Computed values

r2SCAN meta-GGA run on CoGaRuZr (110) [F-43m], 4.3 Å thick layer finished: density of states within about 0.2 eV of the Fermi level = 0.753 states/eV per atom
r2SCAN meta-GGA run on FeIrTi2 (110) [Fm-3m], 8.5 Å thick layer (remark: doubtful) finished: density of states within about 0.2 eV of the Fermi level = 0.666 states/eV per atom, spin polarisation near the Fermi level = -20.64 %, largest spin moment on one atom = 2.344 μB
r2SCAN+rVV10 run on CuMnSrTe3 (010) [P2_1/m], 8.3 Å thick layer finished: density of states within about 0.2 eV of the Fermi level = 0.318 states/eV per atom, spin polarisation near the Fermi level = 96.12 %, largest spin moment on one atom = 4.241 μB
r2SCAN meta-GGA run on AgBi2F8 [C2/m], (110) surface, 3.5 Å film finished: density of states within about 0.2 eV of the Fermi level = 0.472 states/eV per atom
PBEsol+SOC run on Co3Fe2Ge (10-10) [P-3m1], 3.4 Å thick layer finished: density of states within about 0.2 eV of the Fermi level = 0.989 states/eV per atom, largest spin moment on one atom = 2.936 μB, largest orbital moment on one atom, in size = 0.067 μB
DFT (PBEsol) run on Al6CuNi2Rh3 (001) [C2/m], 18.7 Å thick layer finished: density of states within about 0.2 eV of the Fermi level = 0.443 states/eV per atom
HSE06 hybrid DFT run on MoTa4V (101) [P4/mmm], 12.1 Å thick layer finished: density of states within about 0.2 eV of the Fermi level = 0.833 states/eV per atom
r2SCAN meta-GGA run on In2Ir (110) [Fm-3m], 8.9 Å thick layer (remark: doubtful) finished: density of states within about 0.2 eV of the Fermi level = 0.445 states/eV per atom
HSE06 hybrid DFT run on C2GaGeMo4 [P-6m2] finished: density of states within about 0.2 eV of the Fermi level = 0.406 states/eV per atom
DFT (PBEsol) run on Hf2NiAg3 [P4mm] finished: density of states within about 0.2 eV of the Fermi level = 0.438 states/eV per atom, spin polarisation near the Fermi level = 0.94 %, shear modulus (Hill average) = 44.33 GPa, Young's modulus (Hill average) = 120.8 GPa, elastic constant C11 = 167.1 GPa, elastic constant C12 = 149.7 GPa
BEEF-vdW run on As2HfMg (11-20) [R3m], 9.5 Å thick layer finished: density of states within about 0.2 eV of the Fermi level = 0.220 states/eV per atom
HSE06 hybrid DFT run on HfNTa2 (100) [P4/nmm], 8.1 Å thick layer (remark: doubtful) finished: density of states within about 0.2 eV of the Fermi level = 0.511 states/eV per atom
DFT (PBEsol) run on Ag3MgZn3, (0001)-oriented film, ~9 Å thick, indexed on the ordered crystal's axes, outermost Ag replaced by Cu (remark: doubtful) finished: density of states within about 0.2 eV of the Fermi level = 0.478 states/eV per atom
SG4 run on Ti5Ru6As, (001) film, about 13 Å thick (on the ordered crystal's own axes), with Hf for the outermost Ti finished: density of states within about 0.2 eV of the Fermi level = 0.575 states/eV per atom
HSE06 hybrid DFT run on MnCoSn4, (100) film, about 10 Å thick, with Pb for the outermost Sn finished: density of states within about 0.2 eV of the Fermi level = 0.375 states/eV per atom, spin polarisation near the Fermi level = -21.30 %, largest spin moment on one atom = 4.101 μB
DFT (PBEsol) run on In3Sn (111) [Pm-3m], 13.6 Å thick layer (remark: doubtful) finished: density of states within about 0.2 eV of the Fermi level = 0.542 states/eV per atom
r2SCAN meta-GGA run on Ag8Ni (110) [I4/mmm], 18.0 Å thick layer finished: density of states within about 0.2 eV of the Fermi level = 0.322 states/eV per atom
r2SCAN meta-GGA run on Pd5Pt4Zn [Pmmm] finished: density of states within about 0.2 eV of the Fermi level = 1.349 states/eV per atom
r2SCAN meta-GGA run on Cu6NiPt (010) [C2/m], 7.3 Å thick layer (remark: doubtful) finished: density of states within about 0.2 eV of the Fermi level = 0.478 states/eV per atom
HSEsol run on CaSn4Se6, (100) film, about 9 Å thick (on the ordered crystal's own axes) finished: density of states within about 0.2 eV of the Fermi level = 0.287 states/eV per atom
SCAN+rVV10 run on Ca3Mg4Y2, (0001)-oriented film, roughly 10 angstroms thick, using the ordered phase's crystallographic axes finished: density of states within about 0.2 eV of the Fermi level = 0.999 states/eV per atom
TASK run on AlFeMnNb (110) [F-43m], 4.2 Å thick layer finished: density of states within about 0.2 eV of the Fermi level = 0.584 states/eV per atom, spin polarisation near the Fermi level = -33.52 %, largest spin moment on one atom = 3.432 μB
DFT (PBEsol) run on PtZn3 (100) [Pmmn], 6.5 Å thick layer finished: density of states within about 0.2 eV of the Fermi level = 0.366 states/eV per atom
vdW-DF2 run on Ti6WAl5 [Cmmm], (010) surface, 12.3 Å film finished: density of states within about 0.2 eV of the Fermi level = 1.089 states/eV per atom
HSE06 hybrid DFT run on Ti3Cu2 [I4/mmm] finished: density of states within about 0.2 eV of the Fermi level = 0.769 states/eV per atom
WC run on molybdenum(IV) oxide (MoO2), (111)-oriented film, ≈8 Å thick, O → Se substitution at the outermost O sites finished: density of states within about 0.2 eV of the Fermi level = 0.543 states/eV per atom, spin polarisation near the Fermi level = -5.23 %, largest spin moment on one atom = 1.239 μB
r2SCAN+SOC run on MgPSn (100) [P4/nmm], 8.8 Å thick layer (remark: doubtful) finished: density of states within about 0.2 eV of the Fermi level = 0.305 states/eV per atom
DFT (PBEsol) run on Al4AuPd, (101)-oriented film, ~14 Å slab cut parallel to the {111} planes of the cubic parent structure (remark: doubtful) finished: density of states within about 0.2 eV of the Fermi level = 0.432 states/eV per atom
DFT (PBEsol) run on Al3Hf3Ir2Rh (10-10) [P-62m], 6.2 Å thick layer finished: density of states within about 0.2 eV of the Fermi level = 0.906 states/eV per atom
DFT (PBEsol) run on N2TiV2W (010) [Imm2], 8.4 Å thick layer finished: density of states within about 0.2 eV of the Fermi level = 0.898 states/eV per atom
HSE06 hybrid DFT run on Au3Mg2Ti (101) [P4/mmm], 12.0 Å thick layer finished: density of states within about 0.2 eV of the Fermi level = 0.397 states/eV per atom, spin polarisation near the Fermi level = 5.44 %, largest spin moment on one atom = 1.260 μB
r2SCAN meta-GGA run on MoTa8 (100) [I4/mmm], 14.7 Å thick layer finished: density of states within about 0.2 eV of the Fermi level = 0.860 states/eV per atom